Calculated properties

Crystal; Space group; System; Functional; Lowest zone-center optical phonon frequency (negative if imaginary) [cm^-1]
Fe2PtNi; P2/m; -; DFT-PBE; 93.74
Ga2InO6Sc; Cm; -; SevenNet-0+D3(BJ) (machine-learned potential); 71.67
NiSi2; Fm-3m; +3% uniaxial strain along [001]; DFT-r2SCAN; 301.4
L12 LaSn3; Pm-3m; -; PET-MAD-S 1.6 (machine-learned potential); 45.37
F8PdPt; C2; -; PET-MAD-S 1.6 (machine-learned potential); 60.50
trigonal Te; P3121; -; PBE+D3(BJ); 80.93
Ca2CdSnCl8; P4mm; -; PET-MAD-S 1.6+D3(BJ) (machine-learned potential); -101.9
C11b Si2W; -; +2.4% [110] uniaxial strain; DFT-PBEsol; 228.6